First-principles data

rhombohedral MgNiO3 [R-3]; DFT-r2SCAN; magnetic moment: 0.00 μB/atom
orthorhombic Li3GaAl2O6 [Pna2_1]; DFT-r2SCAN; magnetic moment: 0.00 μB/atom
trigonal Mg2In2S5 [P-3m1]; optB86b-vdW; magnetic moment: 0.00 μB/atom
orthorhombic IrOsO4 [Cmmm]; DFT-r2SCAN; magnetic moment: 0.00 μB/atom
trigonal Tc2Os6IrC [P3m1]; DFT-r2SCAN; magnetic moment: 0.00 μB/atom
hexagonal Zr6CoAl2 [P-62m]; DFT-PBEsol; magnetic moment: 0.00 μB/atom
BaBe2Cl6 [P-1]; r2SCAN+rVV10; magnetic moment: 0.00 μB/atom
monoclinic Ca3NiPd [C2/m]; DFT-r2SCAN; magnetic moment: 0.00 μB/atom
LiNi2Al [Fm-3m]; DFT-r2SCAN; magnetic moment: 0.08 μB/atom
tetragonal scandium oxyiodide [P4/nmm]; optB86b-vdW; magnetic moment: 0.00 μB/atom
trigonal Ti2Os [P-3m1]; r2SCANh; magnetic moment: 0.03 μB/atom
monoclinic tungsten(V) oxytribromide [P2_1/c]; DFT-r2SCAN; magnetic moment: 0.00 μB/atom
tetragonal hafnium silicon telluride [P4/nmm]; DFT-r2SCAN; magnetic moment: 0.00 μB/atom
Y3CSb [Cmcm]; DFT-r2SCAN; magnetic moment: 0.14 μB/atom
rhombohedral SrCu3Te3 [R3m]; DFT-r2SCAN; magnetic moment: 0.00 μB/atom
hexagonal Ti2Be2AlGe [P-6m2]; DFT-r2SCAN; magnetic moment: 0.00 μB/atom
orthorhombic Nb2VSiC [Cmcm]; DFT-r2SCAN; magnetic moment: 0.00 μB/atom
beta-GaSe [P63/mmc]; DFT-HSE06; magnetic moment: 0.00 μB/atom
BaPd3P [P4/nmm]; DFT-r2SCAN; magnetic moment: 0.00 μB/atom
tetragonal LiYSb2 [P4/nmm]; r2SCAN+rVV10; magnetic moment: 0.00 μB/atom
cubic perovskite KPaO3; r2SCAN+rVV10; magnetic moment: 0.00 μB/atom
tetragonal Cs2AgGeBr2Cl4 [I4/mmm]; r2SCAN+rVV10; magnetic moment: 0.00 μB/atom
Cs3K2ThP3 [C2/m]; DFT-r2SCAN; magnetic moment: 0.00 μB/atom
cubic BaPtP [P2_13]; DFT-r2SCAN; magnetic moment: 0.00 μB/atom
YZrSi [P4/nmm]; DFT-r2SCAN; magnetic moment: 0.00 μB/atom
cubic InSn3Te4 [Pm-3m]; DFT-PBE; magnetic moment: 0.00 μB/atom
rhombohedral YNiGa4Ge2 [R-3m]; r2SCAN+rVV10; magnetic moment: 0.00 μB/atom
rhombohedral K4BeP2 [R-3m]; r2SCAN+rVV10; magnetic moment: 0.00 μB/atom
GaAlCl4 [P4/n]; r2SCAN+D4; magnetic moment: 0.00 μB/atom
orthorhombic mercury amide chloride [Pmma]; r2SCAN+rVV10; magnetic moment: 0.00 μB/atom
Zn3SeS2 [R3m]; DFT-r2SCAN; magnetic moment: 0.00 μB/atom
orthorhombic nickel(II) chromate [Cmcm]; r2SCAN+rVV10; magnetic moment: 0.00 μB/atom